DFT results

HfZr2P in Cmcm was studied in r2SCAN, where its electric field gradient Vzz at Hf equals 16.1 ×10²¹ V/m², its EFG asymmetry (Hf) equals 0.76, its unsigned quadrupole coupling constant (QCC) of Hf equals 1310 MHz, its Hf NQR frequency ν_NQR (highest line) equals 263 MHz, its electric field gradient Vzz at Zr equals 1.57 ×10²¹ V/m² and its EFG asymmetry (Zr) equals 0.20.

La₄GeTeS₂ in P2/m, No. 10 was studied in r²SCAN+rVV10, where its electric field gradient Vzz at Ge equals -0.82 ×10²¹ V/m², its EFG asymmetry (Ge) equals 0.97, its unsigned quadrupole coupling constant (QCC) of Ge equals 3.88 MHz, its Ge NQR frequency ν_NQR (highest line) equals 0.594 MHz, its electric field gradient Vzz at Te equals -3.36 ×10²¹ V/m² and its EFG asymmetry (Te) equals 0.88.

SiSF₂ in Pnna, No. 52 was studied in r²SCAN+rVV10, where its electric field gradient Vzz at Si equals 0.53 ×10²¹ V/m², its EFG asymmetry (Si) equals 0.21, its electric field gradient Vzz at S equals -14.8 ×10²¹ V/m², its EFG asymmetry (S) equals 0.53, its unsigned quadrupole coupling constant (QCC) of S equals 24.8 MHz and its S NQR frequency ν_NQR (highest line) equals 13.0 MHz.

VFe₆Al in P4/mmm, No. 123 was studied in r2SCAN, where its electric field gradient Vzz at V equals -0.10 ×10²¹ V/m², its EFG asymmetry (V) equals 0.00, its unsigned quadrupole coupling constant (QCC) of V equals 0.125 MHz, its V NQR frequency ν_NQR (highest line) equals 0.027 MHz and its electric field gradient Vzz at Al equals 0.01 ×10²¹ V/m².

Ag₂(SO₄)F in C2, No. 5 was studied in r²SCAN+rVV10, where its electric field gradient Vzz at F equals 17.4 ×10²¹ V/m² and its EFG asymmetry (F) equals 0.17.

Within r2SCAN, NbV₂Sn in Ama2, No. 40 is found to have an electric field gradient Vzz at Nb of 4.36 ×10²¹ V/m², an EFG asymmetry (Nb) of 0.43, an unsigned quadrupole coupling constant (QCC) of Nb of 33.8 MHz, a Nb NQR frequency ν_NQR (highest line) of 5.54 MHz, an electric field gradient Vzz at Sn of 2.92 ×10²¹ V/m² and an EFG asymmetry (Sn) of 0.61.

MnSiON in Pca21 was studied in r2SCAN, where its electric field gradient Vzz at Mn equals 5.50 ×10²¹ V/m², its EFG asymmetry (Mn) equals 0.64, its unsigned quadrupole coupling constant (QCC) of Mn equals 43.8 MHz, its Mn NQR frequency ν_NQR (highest line) equals 12.3 MHz, its electric field gradient Vzz at Si equals 3.71 ×10²¹ V/m² and its EFG asymmetry (Si) equals 0.26.

CrB-type TiB was studied in r2SCAN, where its electric field gradient Vzz at Ti equals 1.52 ×10²¹ V/m², its EFG asymmetry (Ti) equals 0.93, its unsigned quadrupole coupling constant (QCC) of Ti equals 9.08 MHz, its Ti NQR frequency ν_NQR (highest line) equals 1.77 MHz, its electric field gradient Vzz at B equals -0.11 ×10²¹ V/m² and its EFG asymmetry (B) equals 0.27.